Computed values

Compound, System, Functional, Remark, "Barrier to diffusion (highest point of the easiest path through the glass, relative to the lowest site) [eV]"
La2Si2O7 (amorphous), "one Ne atom, at one cell's bottleneck, centred 1.87 Å from the nearest atom of the undisturbed glass, closest contact Ne to O 2.37 Å", r2SCAN+rVV10, "not checked against measurements; a learned potential made the glass; bonds of the glass change; the gas only turns or shifts at the saddle; counted from a lower form of the glass; a structure isn't fully relaxed; the top is approximate, as no saddle converged", 1.37
amorphous WO3, "one He atom, at one cell's bottleneck, centred 3.65 Å from the nearest atom of the undisturbed glass, closest contact He to O 3.64 Å", PBE0-D3(BJ) on r2SCAN+rVV10 geometries, "not checked against measurements; a learned potential made the glass; its cells are open ones, with large voids; counted from a lower form of the glass; the top is approximate, as no saddle converged", 0.00
TiSi2O6 (amorphous), "one He atom, at one cell's bottleneck, in a ring of 2 Ti, 4 Si and 6 O atoms, centred 2 Å from the nearest atom of the undisturbed glass, closest contact He to O 2.32 Å", r2SCAN on r2SCAN+rVV10 geometries, not checked against measurements; a learned potential made the glass; counted from a lower form of the glass, 0.31